HfNiSi2 (P4/mmm, tetragonal) | GGA-PBE | density of states within about 0.2 eV of the Fermi energy 0.479 states/eV per atom | mean Fermi speed 5.077 10⁵ m/s
HfTiSi4 (F222, orthorhombic) | GGA-PBE | density of states within about 0.2 eV of the Fermi energy 0.346 states/eV per atom
LuNi2B2C (I4/mmm, tetragonal), [110] axis strained uniaxially by +1.5% | r²SCAN | density of states within about 0.2 eV of the Fermi energy 0.474 states/eV per atom
TaTiPd2Si4 (Pm, monoclinic) | GGA-PBEsol | density of states within about 0.2 eV of the Fermi energy 0.353 states/eV per atom
VMo3 (Cmmm, orthorhombic) | SCAN | density of states within about 0.2 eV of the Fermi energy 0.508 states/eV per atom | mean Fermi speed 6.387 10⁵ m/s
Cu2NiSn (F-43m, cubic), 10 GPa | GGA-PBEsol | density of states within about 0.2 eV of the Fermi energy 0.348 states/eV per atom | mean Fermi speed 9.069 10⁵ m/s
PtNi3SiGe3 (Pm), -1% biaxial strain in the (001) plane | GGA-PBE | density of states within about 0.2 eV of the Fermi energy 0.311 states/eV per atom | energy difference ΔE with respect to the unstrained lattice 2.158 meV per atom | average in-plane normal stress (+ tensile, − compressive) -2.304 GPa
LaRhGe3 (I4mm) | WC | density of states within about 0.2 eV of the Fermi energy 0.330 states/eV per atom
W3Ge2Si4 (Cm, monoclinic) | GGA-PBE | density of states within about 0.2 eV of the Fermi energy 0.145 states/eV per atom
L21 YAu2In | r²SCAN | density of states within about 0.2 eV of the Fermi energy 0.391 states/eV per atom | mean Fermi speed 8.877 10⁵ m/s
VMoGe2Si2 (F222, orthorhombic) | AM05 | density of states within about 0.2 eV of the Fermi energy 0.560 states/eV per atom
SnZrTaSe6, 2D slab | SCAN | density of states within about 0.2 eV of the Fermi energy 0.245 states/eV per atom
Heusler TaRu2Al (Fm-3m) | PW91 (remark: doubtful) | density of states within about 0.2 eV of the Fermi energy 0.031 states/eV per atom
MnPtNi2 (C2/m) | optB86b-vdW | density of states within about 0.2 eV of the Fermi energy 1.186 states/eV per atom | mean Fermi speed 2.461 10⁵ m/s | spin polarization near the Fermi level -45.75 % | maximum spin magnetic moment on a single atom 3.362 μB
Fe7Co (Im-3m, cubic) | GGA-PBEsol | density of states within about 0.2 eV of the Fermi energy 0.849 states/eV per atom | spin polarization near the Fermi level 28.71 % | maximum spin magnetic moment on a single atom 2.355 μB
SnBi (Fm-3m, cubic) | r²SCAN | density of states within about 0.2 eV of the Fermi energy 0.514 states/eV per atom | G_VRH 25.67 GPa | isotropic Young's modulus in the Voigt–Reuss–Hill (VRH) scheme 66.00 GPa | c11 122.1 GPa | c12 16.00 GPa | c44 15.04 GPa
SrSnBi2 (I4/mmm, tetragonal) | r²SCAN | density of states within about 0.2 eV of the Fermi energy 0.543 states/eV per atom
MoZrN2 (P-6m2) | r2SCAN+SOC | density of states within about 0.2 eV of the Fermi energy 0.359 states/eV per atom
W2Mo3 (R-3m, rhombohedral) | GGA-PBEsol | density of states within about 0.2 eV of the Fermi energy 0.778 states/eV per atom
AuAgSn2 (Pmma, orthorhombic) | r²SCAN | density of states within about 0.2 eV of the Fermi energy 0.324 states/eV per atom
NbSe2, 2D slab | r²SCAN | density of states within about 0.2 eV of the Fermi energy 0.897 states/eV per atom
Mn2PAs (Pmn21) | GGA-PBEsol (remark: doubtful: the average over energy may be far from the value at the Fermi level itself, and can even change the other way) | density of states within about 0.2 eV of the Fermi energy 0.537 states/eV per atom
Co2Ni3Cu2 (Cm, monoclinic), [001] axis strained uniaxially by +0.8% | GGA-PBEsol | density of states within about 0.2 eV of the Fermi energy 1.116 states/eV per atom | spin polarization near the Fermi level -68.19 % | maximum spin magnetic moment on a single atom 1.666 μB | energy difference ΔE with respect to the unstrained lattice 0.379 meV per atom | applied uniaxial stress (σ > 0 for tension) 1.411 GPa
SnSi2 (Imma), +1.5% shear strain between [100] and [001] | GGA-PBEsol | density of states within about 0.2 eV of the Fermi energy 0.123 states/eV per atom | energy difference ΔE with respect to the unstrained lattice 0.876 meV per atom | shear stress σs 0.750 GPa